Calculated properties

According to GGA-PBE, Ni₂Ir₂Be₃B in Cmmm has a theoretical Eg of 0.00 eV.